{"compound": "SnHgS2", "space_group": "P3m1", "method": "HSE06", "remark": "without LO-TO splitting", "top zone-centre optical mode [cm^-1]": 359}
{"compound": "MgCuAl", "space_group": "Cmcm", "method": "PBEsol", "V/N [Å^3/atom]": 16.2}